Calculated properties

Formula  Space group  Case  Method  Remark  Result
Al/Ru(0001) (single adatom, B step, triangular microfacet)  -  -  transition-state theory on PBEsol  the same calculation in r2SCAN+rVV10 missed its lab check on barriers  Γ_hop per path on the terrace at 25 °C 1.6e+09 s⁻¹; Γ_hop per path on the terrace at 100 °C 7.6e+09 s⁻¹; Γ_hop per path on the terrace at 250 °C 4.5e+10 s⁻¹; Γ_hop per path on the terrace at 400 °C 1.2e+11 s⁻¹
diffusion of the pair of substitutional Cl and a vacancy on Si sites in bulk MnP-type NiSi  -  -  RPBE  not checked against measurements  activation barrier for migration 1.27 eV
hydrogenated amorphous silicon carbide (a-SiC:H, 42 at.% H, Si₄₀C₄₄H₆₀ cell)  -  reaction Si-H + HBr → Si-Br + H2 of one molecule with one Si-H bond, attacked Si[1H, 1C, 2Si] on a typical 1.48 Å bond, leaving H[1Si]  r2SCAN+rVV10  barely checked against measurements; the glass is a bond-switching model; probably about 0.2 eV too low, to judge by coupled cluster on molecules; the highest of 2 saddles; includes a lasting rearrangement of the glass; a higher saddle may lie on the way  E_TS (vs. free gas + empty glass) 1.74 eV
a Si dangling bond (backed by two Si and one O) near the interface of HfSiO4 on Si(001)  -  0.7 Å into the Si from interface 1, the upper (001) face of Si against HfSiO4, total charge 0, reaction: Si• + H2O → Si-OH + H  r2SCAN meta-GGA  one path at one site in one model; the released atom ends up bonded, not free; more than one step, with one saddle converged; not checked against measurements  barrier height for the reverse reaction 1.02 eV
α-Al₂O₃  R-3c  lithium atom occupying an aluminum lattice site, defect charge of -2  HSE06 (partly with r2SCAN force constants) + T-matrix  not checked against measurements; the defect's scattering is probably a little low; a charged defect's resonance can depend on the cell's size  first (lowest) phonon-scattering resonance frequency, from phase shifts, whether sharp or broad 8.8 THz
Si(100)-(2×1), with one H on each dimer atom  -  N atom (in a molecule with no bond to the surface; bonded to 2 C and Ta; N-C 1.44 to 1.45 Å, N-Ta 2.04 Å; one of 4 alike) of intact adsorbed Ta(NMe2)5, coverage 0.85 per nm²  PBEsol ΔSCF on r2SCAN+rVV10 geometries  its lab check passed, but had no case like this  N 1s core-level binding energy (CLBE, from the surface's pre-adsorption vacuum level, aligned to one measured peak) 402.09 eV
ceria (CeO₂)  Fm-3m  manganese atom occupying a cerium lattice site  HSE06 hybrid DFT  the carriers may be the host's own; a charge may not be stable; this method missed its lab check  lowest stable charge state -3 e
clean anatase TiO₂(101)  -  Cl atom (in Cl3Si; bonded to Si) of reacted SiCl4 (split into Cl3Si (on O and Ti) and Cl (on Ti)), surface concentration Γ = 0.86 nm⁻²  PBEsol ΔSCF on r2SCAN+rVV10 geometries  its lab check passed, but had no case like this; other products may be lower  Cl 2p3/2 core-level binding energy (CLBE, from the surface's pre-adsorption vacuum level, aligned to one measured peak) 205.47 eV
bixbyite Sc₂O₃  -  diffusion of interstitial potassium, path: the lowest for long-range travel, charge +1  r2SCAN meta-GGA  not checked against measurements  migration energy ΔE_m 1.94 eV
Al₀.₂₅Ga₀.₇₅N(0001)–Al₂O₃ interface structure  -  O atom (bonded to 4 Al at 1.83 to 1.98 Å; 2.4 Å from the defect's centre; 2.7 Å into the amorphous Al2O3 from the interface at the Ga face (0001) of Al0.25Ga0.75N) at an O vacancy with added F (charge +1; 0.8 Å into the amorphous Al2O3 from the interface at the Ga face (0001) of Al0.25Ga0.75N) in a stack  PBEsol ΔSCF on HSE06 geometries  atoms' shifts narrowly missed their lab check; one small model of the interface; the glass has partly ordered  ΔBE (O 1s, same atom, with defect minus without) 0.67 eV; O 1s ΔBE, initial-state part (with defect minus without, same atom) 0.69 eV; contribution of final-state screening to the oxygen 1s XPS shift compared with the same atom without the defect -0.02 eV
amorphous In-Ga oxide (In:Ga = 1:2)  -  Ga atom (with a share of the trapped electrons; neighbours O at 1.84, 1.84 and 1.99 Å; nearest metal In at 2.54 Å; 4.52 Å from the defect) at interstitial H (charge -1; as a hydroxyl; nearest metals Ga at 2.5 Å, In at 2.7 Å, Ga at 3.1 Å, In at 3.2 Å and Ga at 3.2 Å)  LAK on r2SCAN geometries  such values missed their lab check; a learned potential made the glass; the structure isn't a minimum in HSE06; metals trap two of the electrons, and in HSE06 such forms are almost never as stable as charge +1; includes a lasting rearrangement of the glass  NQCC C_Q for Ga-71 30.5 MHz; EFG asymmetry parameter η 0.84
monoclinic ZrO₂  P2₁/c  nitrogen–magnesium defect pair (N_O–Mg_Zr), charge +2, spin 1/2, on the O site with 3 Zr at a mean 2.09 Å, about C1 symmetry, nucleus: Zr with 7 O at 2.09 to 2.28 Å, 3.31 Å from the atom with the most spin  PBEsol on HSE06 geometries  the isotropic part lacks core polarization  axial hyperfine parameter b of ⁹¹Zr (defined by A∥ = a + 2b) -3.22 MHz
pristine AlN (10-10) facet  -  C atom (in C9H24HfN3; bonded to 2 H, N and C; one of 3 alike) of reacted Hf(NEtMe)4 (split into C9H24HfN3 (on Al and N) and C3H8N (on Al)), surface concentration Γ = 0.59 nm⁻²  r2SCAN on r2SCAN+rVV10 geometries  other products may be lower  Bader atomic charge q(C) in the electronic ground state 0.32 e; Q_Bader of C (final state, incl. core-hole charge) -0.78 e; number of electrons gained by the adsorbate on core-hole formation from Bader analysis, which overestimates the charge transfer 0.17; difference between the highest and lowest initial-state C 1s shifts of like atoms 0.09 eV
amorphous In-Ga oxide (In:Ga = 2:1)  -  In atom (bonded to 5 O; to 6 O without the defect; 2.31 Å from the defect) at an O vacancy (charge 0; the missing O was bonded to 4 In; nearest metals In at 1.7 Å, In at 1.9 Å, In at 2.3 Å, In at 2.4 Å and Ga at 3.5 Å)  HSE06 on r2SCAN geometries  such values missed their lab check, which had only other elements; a learned potential made the glass; it may ionize in a larger cell  C_Q(¹¹⁵In) 194 MHz
the reaction SiH2I2* → SiHI2* + H* on Mo/Si-terminated tetragonal MoSi2(110)  -  -  harmonic transition-state theory on r2SCAN+rVV10//rev-vdW-DF2  the same calculation in rev-vdW-DF2 missed its lab check on barriers; it probably has a faster way to split  log10 of the forward rate constant in s⁻¹ at 200 °C 6.6; log10 of the forward rate constant in s⁻¹ at 300 °C 7.7; log10 of the forward rate constant in s⁻¹ at 400 °C 8.4; log10 of the reverse reaction rate per site in s⁻¹ at unit coverages and 300 °C 7.3; log10 of the reaction probability per gas-surface collision at 300 °C 0.0
bimolecular gas-phase exchange Sn(CH₃)Cl + Al(CH₃)₃ → Sn(CH₃)₂ + Al(CH₃)₂Cl  -  -  ωB97M-V//ωB97X-D3(BJ)  not checked against measurements  molar reaction enthalpy Δ_rH at T = 298 K -8.8 kJ/mol; reaction free energy ΔG at 100 °C and 1 bar -9.5 kJ/mol; reaction free energy ΔG at 200 °C and 1 bar -9.7 kJ/mol; reaction free energy ΔG at 300 °C and 1 bar -9.8 kJ/mol; reaction free energy ΔG at 400 °C and 1 bar -10.0 kJ/mol
Ta impurity in the coherent twin boundary (Σ3 [1-10](111) symmetric tilt) of FCC Ir  -  dopant on Ir site, 1.3 dopant atoms/nm²  r2SCAN meta-GGA  -  minimum Ta–Ir separation 2.71 Å; net Bader charge of the Ta solute atom 1.77 e; change in grain boundary normal expansion with respect to the clean boundary 0.02 Å
tin-doped rocksalt ZnO, dopant site fraction 2.08%, compensating cation-vacancy site fraction 2.08%  -  fully relaxed, single Zn₄₆SnO₄₈ SQS  r2SCAN+rVV10  this method missed its lab check  relative energy with respect to the wurtzite phase 108.7 meV per formula unit
MgO  -  carbon atom occupying an oxygen lattice site, μ_tot(q = +3) = 1 μB, μ_tot(q = +2) = 2 μB, q = +2 in a metastable atomic configuration  HISS  it has rearranged away from the named sites; one charge is never the lowest (negative U); from an extrapolated curve; such barriers missed their lab check, and real ones can be far lower  classical electron capture barrier at charge +3 from the configuration coordinate diagram 0.40 eV
PtF₆ + CH₃CH₂OH → Pt(CH₃CH₂O)F₅ + HF (gas-phase protonolysis)  -  -  ωB97X-D3(BJ)  -  Pt–F interatomic distance for the bond that reacts in the first reactant 1.82 Å; Mayer bond index for the Pt-F bond that reacts in the first reactant 0.93; Hirshfeld charge of Pt in the first reactant 1.05 e; reacting H-O bond distance in reactant 2 0.96 Å; Mayer bond order in reactant 2 of the H–O bond involved in the reaction 0.98
amorphous In-Zn-O with In:Zn = 1:3  -  O atom (bonded to 2 In and 3 Zn; to 2 In and 2 Zn without the defect; 3.81 Å from the defect) at an O vacancy with one H 2.1 Å away (charge -1; as H on metal; the missing O was bonded to 2 In and 2 Zn; the metals nearest to the vacant site are Zn at 1.7 Å, In at 2.0 Å, Zn at 2.3 Å, In at 2.6 Å and Zn at 2.6 Å)  LAK on r2SCAN geometries  such values missed their lab check; a learned potential made the glass; it may ionize in a larger cell; metals trap two of the electrons, and in HSE06 such forms are almost never as stable as charge +1  C_Q (e²qQ/h) of ¹⁷O -1.64 MHz
amorphous In-Ga oxide (In:Ga = 1:5)  -  O atom (bonded to 1 In and 2 Ga at 1.97 to 2.10 Å), defect-free, quenched sample 4  HSE06 on r2SCAN geometries  such values missed their lab check; a learned potential made the glass  C_Q (e²qQ/h) of ¹⁷O 5.25 MHz
initially bare Ag(111), after adsorbing 3.5 Br per nm²  -  removal of one surface atom as AgBr(g), 0.86 nm² cell  RPBE//r2SCAN+rVV10  not checked against measurements; an upper bound  ΔE_rem (minimum over sites found, any ligands supplied by the surface) 1.89 eV
tetragonal ordered AlSb₀.₅As₀.₅  P-4m2  scandium atom occupying an aluminum lattice site, ordered alloy  DD-RSH-CAM  -  nearest-neighbour Sc–As distance, charge state 0 2.62 Å; Sc dopant offset from the lattice site at q = 0 0.17 Å
Hf₀.₅Zr₀.₅O₂:Se in the polar Pca21 orthorhombic phase, 1.56% anion-site substitution  -  zero stress, single Hf₁₆Zr₁₆O₆₃Se SQS, single domain, axis 1 ∥ long axis, axis 3 ∥ P (fluorite reference)  DFT (PBEsol)  not checked against measurements  elastic stiffness coefficient c44 (Voigt notation) 81 GPa; elastic stiffness coefficient c55 (Voigt notation) 85 GPa; elastic stiffness coefficient c66 (Voigt notation) 115 GPa
Ga₂O₃ in the amorphous phase  -  O atom (bonded to 3 Ga; 2.96 Å from the defect) at an O vacancy holding one H (charge -1; as H on metal; the missing O was bonded to 3 Ga; nearest metals Ga at 1.5 Å, Ga at 1.7 Å, Ga at 2.0 Å, Ga at 3.1 Å and Ga at 3.3 Å)  LAK on r2SCAN geometries  such values missed their lab check; a learned potential made the glass; metals trap two of the electrons  C_Q (e²qQ/h) of ¹⁷O 3.60 MHz
cubic CaF₂  Fm-3m  cleavage fracture on (100) planes, fluorite structure, the atoms of one plane divided between the two faces, both surfaces F-terminated  r2SCAN meta-GGA  this cut was chosen for its relaxed work, and a flat one may break fewer bonds  energy per unit area to pull the two half-crystals rigidly apart by 0.15 Å 0.076 J/m^2; energy per unit area to pull the two half-crystals rigidly apart by 0.3 Å 0.268 J/m^2; energy per unit area to pull the two half-crystals rigidly apart by 0.45 Å 0.523 J/m^2; energy per unit area to pull the two half-crystals rigidly apart by 0.6 Å 0.805 J/m^2; energy per unit area to pull the two half-crystals rigidly apart by 0.8 Å 1.175 J/m^2; energy per unit area to pull the two half-crystals rigidly apart by 1.05 Å 1.581 J/m^2
bare TiN(111), ending in Ti  -  surface Ti atom (bonded to 3 N, and to 3 O of the adsorbate; 0.1 Å above the adsorbate-free surface's top heavy atom) beside reacted RuO4 (split into Ru (on Ti) and 4 × O (on Ti)), coverage 1.08 per nm²  r2SCAN ΔSCF on r2SCAN+rVV10 geometries  its lab check passed, but had no case like this; its calibration, in a metal, may not carry over; other products may be lower  Ti 2p3/2 core-level binding energy relative to E_F (calibrated against one experimental peak) 455.35 eV
insertion SiCl(CH₃)₃(g) + SiHCl(g) → CH₃SiHClSiCl(CH₃)CH₃(g)  -  -  r2SCAN-D4//ωB97X-D3(BJ)  the same calculation in ωB97M-V missed its lab check on activation energies  enthalpy of the singlet transition state relative to the separated reactants at 298 K 37.7 kJ/mol
α-cristobalite SiO₂(101) slab bearing 4.9 single silanols (≡Si-OH) per square nanometer of surface  -  band of the O-C stretch of CH2 bonded to C and O (mixed with the bend of OH bonded to Si; the higher in wavenumber of 2 such; one mode per cell) at the reacting site after the step O-HfCl3* + glycol → O-HfCl2(OCH2CH2OH)* + HCl (earlier: HfCl4 binds at O-H and loses Cl as HCl), lateral cell size 1.6 nm²  r2SCAN+rVV10  the product may have lower forms  mean bond distance of the stretching bonds 1.415 Å; longitudinal interatomic force constant (Cartesian IFC) of the bond 19.8 eV/Å²; relative contribution of the named vibration to the band 28 %
4H-SiC  -  carbon–boron defect pair (C_Si–B_Si), 4H polytype, charge 0, C1 symmetry, local vibrational mode: the 3rd highest of 5 found about its light atoms, mostly of atoms other than the defect's C and B, in a phonon gap  r2SCAN meta-GGA  further local modes may be missing  E_kin(atom)/E_kin(mode) for C at 1.69 Å from the defect's C (higher ratio of 2 such atoms) 0.03; fraction of the mode's kinetic energy on a C atom 1.69 Å from the defect C (smaller fraction of 2 such atoms) 0.02
Pd at the Σ3 (112)[1-10] symmetric tilt grain boundary in fcc Rh  -  one solute atom per 0.71 nm²  RPBE  the same calculation in r2SCAN missed its lab check  minimum segregation energy over all sites, relative to a substitutional site in bulk Rh (negative if bound) -0.18 eV